At the r2SCAN level, Os2Na3Sb5 in P-1 shows a formation energy from the elements of -0.20 eV/atom.

At the G0W0 from r2SCAN, before the exciton level, C14H6N6Se in P1 shows a theoretical QP gap E_g (G₀W₀, no e–h interaction) of 1.67 eV.

At the r2SCAN level, Al5V2C5 in P6_3/mmc shows a mass density of 3.80 g/cm3, an energy above the lowest-energy combination of other phases of 183 meV/atom, an atomisation energy per atom of 5.62 eV/atom and a D(E_F) of 0.22 per eV per atom.

According to r2SCAN, YRhSb in P63mc has a theoretical energy band gap of 0.00 eV.

At the r2SCAN+rVV10 level, FePo2 in P-3m1 shows a magnetic moment per atom of 0.00 μ_B/atom.

At the r2SCAN+rVV10 level, Cu2TiO3(SeO3) in Pbcm shows an average volume per atom of 12.0 Å^3/atom.

According to HSE06, K3Mn5Al2Ge2O18 in C2/m has a theoretical energy band gap of 2.38 eV.

According to r2SCAN, Ni3Ge2 in R-3m has a shear elastic modulus of 74 GPa and an elastic modulus (E) of 192 GPa.

At the r2SCAN level, a (10-12) slab of Zn2Sc in P6_3/mmc shows an E_surf of 1.48 J/m².

At the r2SCAN+rVV10 level, In23C40F37 in P1 shows a formation energy from the elements of -1.38 eV/atom.

At the r2SCAN+U level, NiZnO2 in Fd-3m shows an E(lowest collinear) − E(spin spiral) of 0.6 meV per magnetic atom, a twist rate of the spin spiral of 357 ° per nm, a spin-spiral wavelength λ of 10 Å and a canting angle from collinear alignment of the spin spiral's closest spins that rotate relative to each other of 75 °.

According to r2SCAN+rVV10, ScPdTe3 in R-3 has a mass density of 6.63 g/cm3, an energy above the lowest-energy combination of other phases of 161 meV/atom, an atomisation energy per atom of 3.97 eV/atom and a D(E_F) of 0.71 per eV per atom.

At the r2SCAN+U level, Cu4FeAl3O8 in P2/m shows an E(lowest collinear) − E(spin spiral) of 0.0 meV per magnetic atom, a fraction of the spin-twist energy cost canceled by competing exchange interactions of 85 %, a canting angle from collinear alignment of the spin spiral's closest spins that rotate relative to each other of 0.00 ° and a twist rate of the spin spiral of 0 ° per nm.

At the r2SCAN+rVV10 level, the (110) surface of Pb3SnTe4 in P4/mmm shows an ionisation energy of 4.53 eV.

According to r2SCAN+U+rVV10, IrNiCl5 in Fddd (remark: the magnetic order is undecided) has a magnetic moment per atom of 0.29 μ_B/atom.

According to r2SCAN, Mn3ScLiSi8B48 in Pm has a mass density of 2.83 g/cm3, an energy above the lowest-energy combination of other phases of 52 meV/atom, an atomisation energy per atom of 5.84 eV/atom and a D(E_F) of 0.13 per eV per atom.